First-principles data

According to DFT (r2SCAN), LaSbO3 [P21/c] has an electronic part of the relative permittivity (εel) of 4.13, a min. optical phonon freq. (Γ point) of 45 cm-1, a maximum phonon frequency ω_max at Γ (with NAC) of 786 cm-1 and a mean infrared-active phonon frequency of 123 cm-1. According to r²SCAN, of the electrons alone, at long wavelengths, LiSbSr [P6₃/mmc, no. 194] has a birefringence δ of 0.219 and a n of 2.903. According to Boltzmann equation in r²SCAN, LuNaO₂ [R-3m, no. 166] (temperature: 300) has a directionally averaged lattice contribution to the thermal conductivity at 300 K (DFT, r2SCAN) of 10.9 W/(m·K). According to HSE06+D3, BiInSe₂Te [P6₃mc, no. 186] (without spin polarization) has an average volume per atom of 27 Å³ per atom. According to DFT (r2SCAN), B₃Na₃O₉Sm₂ [Amm2, no. 38] (remark: 4f levels left out) has a computed band gap Eg of 4.5 eV. According to DFT (r2SCAN), La₃P₈Th₅ [R-3m, no. 166] has an average volume per atom of 26 Å³ per atom. At the r²SCAN+rVV10 level, In2SnGeSe2 [R3m] shows an average volume per atom of 29 Å³ per atom. At the DFT (r2SCAN) level, OsSbS [P21/c] shows a D_calc of 10.21 g/cm3, a formation energy with respect to competing phases of -56 meV atom⁻¹ and a cohesive energy per atom of 4.87 eV atom⁻¹. When OsSbS (P21/c) is measured, the density is 10.35 g/cm³ (arsenopyrite type, 298 K, X-ray density). According to DFT (r2SCAN), CaMn₂P₂ [P-3m1, no. 164] has a D_calc of 3.60 g/cm3, a formation energy with respect to competing phases of -143 meV atom⁻¹ and a cohesive energy per atom of 4.05 eV atom⁻¹. According to DFT (PBE), CsIrS₂ [P-3m1, no. 164] has a net magnetic moment μ of 0.0 Bohr magnetons per atom. According to r²SCAN+rVV10, AlPS4 [P-42c] has a D_calc of 2.14 g/cm3, a formation energy with respect to competing phases of -16 meV atom⁻¹ and a cohesive energy per atom of 3.95 eV atom⁻¹. At the r²SCAN+rVV10 level, Na2TiO3 [P21/c] (gap: G0W0, wavelength: 278, thickness: 500) shows a computed Kane energy at the minimum direct band gap of 0.12 eV.